First-principles data

Formula  Symmetry  Case  Method  Remark  Result  expt.
monoclinic PtP2SnSe6  C2, monoclinic  -  GW (G0W0@PBE)  -  calculated electronic band gap 1.15 eV  -
trigonal In2AlP3  P3m1, trigonal  +2% (11-20) biaxial strain  GLLB-SC  -  calculated electronic band gap 1.64 eV  -
tetragonal HfVS4  P-4m2, tetragonal  -  PBEsol  -  calculated density 5.521 g/cm³; mean nearest-neighbour (NN) spacing 2.459 Å; a-axis length 4.197 Å; lattice constant c 6.108 Å; average V-site bond length (4 nearest neighbors) 2.417 Å  -
rhombohedral Mg3Zn2O5  R-3m, rhombohedral  -  MACE-MPA-0 (machine-learned potential)  without LO-TO splitting  highest optical phonon frequency at Γ 565 cm-1  -
trigonal palladium thiophosphate (Pd3P2S8)  P-3m1, trigonal  -1.5% (0001) biaxial strain  r²SCAN  -  effective mass of electrons 1.09 m_0  -
trigonal Re2SeTe3  P3m1, trigonal  -  rev-vdW-DF2  -  electronic DOS in a window of about ±0.2 eV centered on the Fermi energy 0.939 states/eV per atom; spin polarization near the Fermi level 11.90 %  -
cubic perovskite potassium nickel trifluoride  -  +1.5% (001) biaxial strain  PBEsol  not the ground state  maximum spin magnetic moment on a single atom 1.725 Bohr magnetons  unstrained KNiF3 (perovskite, Pm-3m): ordered moment = 1.9 μB (for Ni, neutron diffraction)
trigonal CdPb2Te3  P-3m1, trigonal  -  SevenNet-l3i5 (machine-learned potential)  -  elastic stiffness c44 17.41 GPa; ν (Hill average) 0.335; v_L (polycrystal) 2.824 km s⁻¹; aggregate shear-wave velocity V_S 1.406 km s⁻¹; θ_D^el 146.2 K  -
hexagonal CrFeNi2P2  P-62m, hexagonal  -1.5% (0001) biaxial strain  PET-OMat-S (machine-learned potential)  -  strain energy per atom 2.773 meV/atom; average in-plane normal stress (+ tensile, − compressive) -3.400 GPa  -
tetragonal SrCaPb2O6  I-42m, tetragonal  -  LDA  without LO-TO splitting  highest optical phonon frequency at Γ 665 cm-1  -
TaNb3P4  C2  +1.5% biaxial strain in the (010) plane  PBEsol  -  longest center-to-vertex distance in the Nb coordination polyhedron 2.548 Å; (010) out-of-plane strain -1.368 %  -
Pd4Ni3  R-3m  no spin  PW91  doubtful  electronic DOS in a window of about ±0.4 eV centered on the Fermi energy 1.889 states/eV per atom  -